DFT results

compound, space group, case, method, remark, result, observed
tungsten(IV) telluride (WTe2), -, "tungsten-site niobium in a sheet, 1 in 12", PBEsol, -, work function Φ 4.92 eV, -
LiCrPBr, #156, "(11-20) surface, 7.0 Å film", PBEsol, -, conduction band minimum below the vacuum level 4.45 eV, -
Ga2TeSe, -, "Cd substituting for Ga (next to 1 Ga and 3 Te) in a sheet, 25% Cd", PBEsol, doubtful, work function Φ 5.59 eV, -
Y3TiO6, P-62m, "P substituting for O (next to 2 Ti), 16.7% P", HSEsol, -, total magnetic moment per cell 0.000 Bohr magnetons; largest atomic spin magnetic moment 0.000 Bohr magnetons, -
B2 MgAg, -, "(110) surface, 7.0 Å film", PBEsol, -, nearest-neighbor distance averaged over all atoms 2.798 Å; film thickness measured between the outermost atomic centers 4.750 Å; closest atom–atom distance 2.749 Å, -
TaW2C3, #187, "(11-20) surface, 7.3 Å film", r2SCAN, -, D(E) averaged from about 0.2 eV below to about 0.2 eV above EF 0.514 states/eV per atom, -
Y2Mn2AlSb, Amm2, -, MACE-MPA-0 (machine-learned potential), -, Voigt–Reuss–Hill shear modulus 34.15 GPa; polycrystalline Young's modulus (Hill) 84.44 GPa; ν (Hill average) 0.236; vL (polycrystal) 4.192 km/s; polycrystalline transverse sound velocity 2.463 km/s; elastic-constant Debye temperature TD 292.5 K, -
defect chalcopyrite cadmium indium telluride, -, "neutral indium antisite on the cadmium site, 35-atom cell, from the pure elements", PBEsol, doubtful, E_form 0.66 eV, -
half-Heusler HfNiSn, F-43m, "(110) surface, 4.3 Å film", PBE, -, valence band maximum below the vacuum level 4.09 eV, -
SrRh2Ge2, #139, "(101) surface, 11.8 Å film", PET-OMat-S (machine-learned potential), -, γ_surf 1.12 J m⁻², -
CdHgSSe, #156, "neutral mercury vacancy defect, 36-atom cell", LDA, -, calculated energy gap between occupied and unoccupied states 0.000 eV, -
MgInAlO4, #160, -, PBEsol, -, elastic stiffness constant C13 115.3 GPa; elastic stiffness constant C33 268.0 GPa; elastic stiffness constant C44 69.84 GPa; ν (Hill average) 0.322; vL (polycrystal) 7.262 km/s; polycrystalline transverse sound velocity 3.717 km/s, -
face-centered cubic cobalt metal, -, "(110) surface, 12.4 Å film", PBE, -, net spin moment 1.70 Bohr magnetons per atom, -
SiO2, P6422, -, PBE, -, calculated electronic band gap 5.52 eV, "SiO2 (quartz, P3121): band gap 9.0 eV (approximate)"
ordered Cd0.5Hg0.5Te, #156, "(11-20) surface, 9.2 Å film", PBEsol+D3(BJ), doubtful: it includes the strain energy of another functional's geometry, γ_surf 0.38 J m⁻², -
orthorhombic zinc silicon nitride, #33, "(010) surface, 6.2 Å film", LDA, -, valence band maximum below the vacuum level 6.26 eV, -